First-principles data

Crystal	Symmetry	System	Functional	Result	lab value
UBr₃F	C2/m, monoclinic	-	r²SCAN+D4	mass density 5.56 g/cm3; energy relative to competing phases 30 meV per atom	-
SmMn₆Sn₆	P6/mmm, hexagonal	-	r2SCAN	mass density 7.58 g/cm3; energy relative to competing phases 6 meV per atom; density of states at the Fermi level 0.52 per eV per atom	-
Zr₃₅Ti₃₆NiAl₃₆	R3̄m, rhombohedral	-	r2SCAN	mass density 4.96 g/cm3; energy relative to competing phases 52 meV per atom; cohesive energy 5.00 eV atom⁻¹; density of states at the Fermi level 0.88 per eV per atom	-
ordered BaHf₀.₅Ti₀.₅O₃	Fm3̄m, cubic	-	r2SCAN	mass density 7.29 g/cm3; energy relative to competing phases 5 meV per atom; cohesive energy 6.74 eV atom⁻¹	-
CaTi₃N	P4/mmm, tetragonal	-	r2SCAN	mass density 3.96 g/cm3; energy relative to competing phases 558 meV per atom; cohesive energy 4.50 eV atom⁻¹; density of states at the Fermi level 0.83 per eV per atom	-
ordered AgGaSe₀.₅S₁.₅	C2, monoclinic	-	r²SCAN+rVV10	mass density 5.01 g/cm3; energy relative to competing phases 3 meV per atom; cohesive energy 3.63 eV atom⁻¹	-
BaSr3Ti4O12	Im-3m	-	r²SCAN+rVV10	mass density 5.39 g/cm3; energy relative to competing phases 5 meV per atom; cohesive energy 6.61 eV atom⁻¹	-
Ca₂ZnAsN	P2₁/m, monoclinic	-	r²SCAN+rVV10	mass density 4.03 g/cm3; energy relative to competing phases -36 meV per atom; cohesive energy 3.87 eV atom⁻¹	-
Ca3Ir	Pnma	-	r2SCAN	mass density 4.51 g/cm3; energy relative to competing phases -10 meV per atom; cohesive energy 3.67 eV atom⁻¹; density of states at the Fermi level 0.43 per eV per atom	-
ordered MnFe₂Ge₀.₅Si₀.₅	R3̄m, rhombohedral	-	r2SCAN	mass density 7.73 g/cm3; energy relative to competing phases 110 meV per atom; cohesive energy 4.29 eV atom⁻¹; density of states at the Fermi level 0.53 per eV per atom	-
ordered CdSe₀.₂S₀.₈	Cmc2₁, orthorhombic	-	r²SCAN+rVV10	mass density 4.98 g/cm3; energy relative to competing phases 2 meV per atom; cohesive energy 2.94 eV atom⁻¹	-
Mg₁₆B₁₄₄AsN₁₅	R3m, rhombohedral	spin-unpolarized	r2SCAN	mass density 2.64 g/cm3; cohesive energy 6.05 eV atom⁻¹	-
Mg6Ni16As7	Fm-3m	-	r2SCAN	mass density 7.16 g/cm3; cohesive energy 3.96 eV atom⁻¹; density of states at the Fermi level 0.423 per eV per atom	-
ZnAl4	R-3m	-	r2SCAN	mass density 3.68 g/cm3; energy relative to competing phases 16 meV per atom; cohesive energy 3.16 eV atom⁻¹; density of states at the Fermi level 0.34 per eV per atom	-
CsMgAlF₆	Imma, orthorhombic	-	r²SCAN+rVV10	mass density 3.96 g/cm3; energy relative to competing phases -43 meV per atom; cohesive energy 5.10 eV atom⁻¹	-
Co₁₅B₁₆Sb	Cm, monoclinic	-	r2SCAN	mass density 7.68 g/cm3; energy relative to competing phases 191 meV per atom; cohesive energy 5.47 eV atom⁻¹; density of states at the Fermi level 0.30 per eV per atom	-
MnAl₇Ru₈O₃₂	P1̄, triclinic	-	HSE06	mass density 5.56 g/cm3; energy relative to competing phases 47 meV per atom	-
CoRu₁₁O₄₈	P1, triclinic	-	r²SCAN+rVV10	mass density 3.75 g/cm3; energy relative to competing phases 162 meV per atom; cohesive energy 4.20 eV atom⁻¹	-
Hf₃Nb₃N	Fd3̄m, cubic	-	r2SCAN	mass density 11.28 g/cm3; energy relative to competing phases 78 meV per atom; cohesive energy 6.69 eV atom⁻¹; density of states at the Fermi level 0.97 per eV per atom	-
magnesium germanium diarsenide	I4̄2d, tetragonal	-	r2SCAN	mass density 4.16 g/cm3; energy relative to competing phases 7 meV per atom; cohesive energy 3.18 eV atom⁻¹	-
Fe₄Ni₅Zn	C2/m, monoclinic	-	r2SCAN	mass density 8.55 g/cm3; energy relative to competing phases 35 meV per atom; cohesive energy 4.44 eV atom⁻¹; density of states at the Fermi level 0.66 per eV per atom	-
ordered Zr₄.₅Ti₀.₅In	P4/mmm, tetragonal	-	r2SCAN	mass density 6.84 g/cm3; energy relative to competing phases 31 meV per atom; cohesive energy 5.23 eV atom⁻¹; density of states at the Fermi level 0.89 per eV per atom	-
Ag2Al2Se3S	C2	-	r2SCAN	mass density 4.73 g/cm3; energy relative to competing phases 2 meV per atom; cohesive energy 3.72 eV atom⁻¹	-
NiRu₅Al₆	Immm, orthorhombic	-	r2SCAN	mass density 7.70 g/cm3; energy relative to competing phases 8 meV per atom; cohesive energy 5.55 eV atom⁻¹; density of states at the Fermi level 0.65 per eV per atom	-
RuCuGa₂	Fm3̄m, cubic	-	r2SCAN	mass density 9.45 g/cm3; energy relative to competing phases 196 meV per atom; cohesive energy 4.10 eV atom⁻¹; density of states at the Fermi level 0.44 per eV per atom	-
DyZn₅	P6/mmm, hexagonal	-	r²SCAN+rVV10	mass density 8.35 g/cm3; energy relative to competing phases -4 meV per atom; density of states at the Fermi level 0.29 per eV per atom	-
Co₂Ir	Cmcm, orthorhombic	-	r2SCAN	mass density 14.17 g/cm3; cohesive energy 5.46 eV atom⁻¹; density of states at the Fermi level 0.86 per eV per atom	-
rock-salt LaSb	Fm-3m	-	r2SCAN	mass density 6.12 g/cm3; energy relative to competing phases -291 meV per atom; cohesive energy 4.77 eV atom⁻¹; density of states at the Fermi level 0.06 per eV per atom	cohesive energy = 913 kJ/mol (heats of formation)
TiNbC₂	I4₁/amd, tetragonal	-	r2SCAN	mass density 6.38 g/cm3; energy relative to competing phases -7 meV per atom; cohesive energy 7.42 eV atom⁻¹; density of states at the Fermi level 0.26 per eV per atom	-
ZrAs	Fm-3m	no spin	r²SCAN+rVV10	mass density 6.84 g/cm3; cohesive energy 5.81 eV atom⁻¹; density of states at the Fermi level 0.497 per eV per atom	-
Ce2Co12Ge7	P-6	-	r2SCAN	mass density 8.66 g/cm3; energy relative to competing phases 90 meV per atom; cohesive energy 4.57 eV atom⁻¹; density of states at the Fermi level 0.71 per eV per atom	-
KNaNdNbO₅	P4/nmm, tetragonal	-	r²SCAN+rVV10	mass density 4.71 g/cm3; energy relative to competing phases -17 meV per atom	-